First-principles data

a polar o-phase (Pca21) Hf$_{0.5}$Zr$_{0.5}$O$_2$ (001) film with 6 layers of metal ions and vacuum on both sides (polar axis [001], Hf planes alternating with Zr planes, adsorbed Cl⁻ (positive face) and H⁺ (negative face), each at a coverage of 1 per 26 Å²) was studied in r2SCAN on r2SCAN+rVV10 geometries (remark: not checked against measurements; rough, as the bare film leaves this phase), where its HCl adsorption energy per pair of charges placed on the faces, relative to the clean slab (negative if exothermic) equals -1.357 eV. Within r2SCAN on r2SCAN+rVV10 geometries, a polar o-phase (Pca21) ZrO$_2$ (001) film with 6 layers of metal ions and vacuum on both sides (polar along c, added F⁻/H⁺ ion pairs at 1 per 27 Å² cell, anion on the positive face and cation on the negative) (remark: not checked against measurements; rough, as the bare film leaves this phase) is found to have a HF adsorption energy per pair of charges placed on the faces, relative to the clean slab (negative if exothermic) of -1.538 eV. Within r2SCAN+rVV10, a polar o-phase (Pca21) HfO$_2$ (001) film with 6 layers of metal ions and vacuum on both sides (P ∥ c, 3 H$_2$O(ads) per face and 1 H⁺ transferred (+ face → − face) per 26 Å² cell) (remark: not checked against measurements; rough, as the bare film leaves this phase) is found to have a reaction energy per cell of the bare film taking up H$_2$O (negative when exothermic) of -8.067 eV.